Q: What does DFT-HSE06 give for Gd2Pd4SiGe3 in #38?
A: The calculated band gap is 0.00 eV.

Q: What does r²SCAN+SOC give for a (10-10)-oriented Sc3Ru3Ge2Si surface in #189 (film thickness 6.0 Å)?
A: The density of states within about 0.2 eV of the Fermi level is 0.728 states/eV per atom.

Q: What does SCAN give for LuCu6O8 in #225?
A: The density of states within about 0.4 eV of the Fermi level is 0.428 states/eV per atom.

Q: What does HISS give for a (101)-oriented PdAuIn4 surface in #123 (film thickness 11.1 Å) (remark: doubtful: it includes the strain energy of another functional's geometry)?
A: The surface energy is 0.84 J/m2.

Task: estimate the DFT-r2SCAN result for a (110)-oriented MgCo5Ga4 surface in #123 (film thickness 6.1 Å).
Answer: magnetic moment 0.48 μB/atom

Task: estimate the r²SCAN+D3(BJ) result for the neutral La vacancy (V_La) (next to 2 C, 1 N and 3 O) in La6CN2O3 in #12 (cell size N_atoms = 36).
Answer: density of states within about 0.4 eV of the Fermi level 0.204 states/eV per atom

Task: estimate the DFT-r2SCAN result for a Cu-for-Pd substitution (Cu_Pd) (site 1 of 2) in PdF3 in #150 (1 of 9 replaced).
Answer: density of states within about 0.4 eV of the Fermi level 0.217 states/eV per atom and spin polarisation near the Fermi level -81.56 %

Q: What does DFT-r2SCAN give for a Sb-for-Bi substitution (Sb_Bi) in CsLiTlBi in #160 (1 of 8 replaced)?
A: The substitution energy is -0.23 eV.

Q: What does DFT-HSE06 give for a Sn-for-Sb substitution (Sn_Sb) (site 2 of 2) in RbKSb2S4 in #5 (1 of 8 replaced)?
A: The calculated widest gap near the Fermi level is 1.117 eV, the calculated gap between filled and empty levels is 1.100 eV, the net spin moment of the cell is 1 μB and the largest spin moment on one atom is 0.184 μB.

Task: estimate the DFT-r2SCAN result for Sc2Zr3N4 in #164.
Answer: lattice constant a 3.229 Å, lattice constant c 13.09 Å, density 5.895 g/cm³, mean distance to the nearest neighbour 2.257 Å and shortest distance between two atoms 2.244 Å

Task: estimate the PBEsol+DMFT result for TiFe2Co5 in #139.
Answer: calculated band gap 0.00 eV

Q: What does r²SCAN+rVV10 give for a (001)-oriented HgCd2 surface in #139 (film thickness 17.3 Å) (remark: doubtful: it includes the strain energy of another functional's geometry)?
A: The surface energy is 1.02 J/m2.